DFT results

With optB88-vdW, we obtain for neutral antisite tantalum on the hafnium sublattice (site 3 of 3) in Hf$_3$Zr$_2$TaN$_6$ [#156] (calculated in a cell of 48 atoms) a density of states within about 0.4 eV of the Fermi level of 0.290 states/eV per atom.
Calculations on Mn$_3$Fe$_6$Co$_2$Ni$_4$ [#2] with MEAM (force field) yield a bulk modulus of 175 GPa.
With PBEsol, we obtain for a nickel atom occupying a cobalt lattice site (13-fold site) in Ti$_3$Co$_2$ [#123] (substitution level 1/16) a density of states within about 0.4 eV of the Fermi level of 1.114 states/eV per atom, a spin polarisation near the Fermi level of 8.83 % and a largest spin moment on one atom of 0.874 μB.
With PBEsol, we obtain for Cd$_5$HgTe$_6$ [#5] a bulk modulus of 41 GPa.
Calculations on Sc substituting for Y (next to 3 Bi, 2 Ga and 10 Y) in Y10Ga3Bi3 [P-62m] (1 in 20) with PBEsol yield a density of states within about 0.4 eV of the Fermi level of 0.794 states/eV per atom.
Calculations on MnCo$_3$Al$_4$ [#123] with WC yield a calculated band gap of 0.0 eV.
With PBEsol, we obtain for BaSb$_2$B$_2$O$_7$ [#155] an electron effective mass of 0.63 m_e.
With r²SCAN+SOC, we obtain for a neutral N interstitial in PdIn2 [I4/mcm] (24-atom cell, In-rich) (remark: doubtful: it includes the strain energy of another functional's geometry) a formation energy of 1.2 eV.
With WC, we obtain for a zirconium atom occupying a lanthanum lattice site in La$_2$Rh$_3$AuSb$_4$ [#21] (substitution level 1/6) (remark: doubtful: it includes the strain energy of another functional's geometry) a substitution energy of 2.7 eV.
Calculations on Pd$_7$Pb$_8$ [#10] with r2SCAN yield a density of 11.96 g/cm³, a mean distance to the nearest neighbour of 2.813 Å, a lattice constant a of 5.766 Å, a lattice constant b of 4.389 Å, a lattice constant c of 13.42 Å and a β of the conventional cell of 100.7 °.
With MGGAC, we obtain for a nanosheet of CaMgP$_2$Se$_6$ [#146] (2L) an ionization potential of 6.9 eV.
With HSE06, we obtain for a cobalt atom occupying an iron lattice site in Rb$_3$FeO$_3$ [#12] (substitution level 1/6) a lattice constant a of 7.433 Å, a lattice constant b of 11.59 Å, a lattice constant c of 6.815 Å, a mean distance from the doped site to its 4 nearest neighbours of 1.894 Å and a change in volume per atom of -0.196 %.
Calculations on Mo substituting for Ta in Ta2N [P-31m] (1 in 18) with PET-OMAD-S (machine-learned potential) yield a substitution energy of 0.8 eV.
With LDA, we obtain for a tantalum atom occupying a hafnium lattice site in a sheet of HfZr$_2$S$_6$ (substitution level 1/4) (remark: doubtful: the k-mesh, or the interpolation on it, may be too coarse) a net spin moment of the cell of 0.009 μB and a largest spin moment on one atom of 0.001 μB.
Calculations on a (001)-oriented In$_2$ZrCl$_6$ surface [#12] (slab thickness = 17.2 Å) with SOGGA yield an electron affinity of 4.2 eV.
Calculations on a (010)-oriented BaMnF$_4$ surface [#36] (slab thickness = 15.1 Å) with HSE06 (remark: not the ground state) yield a magnetic moment of 0.8 μB/atom.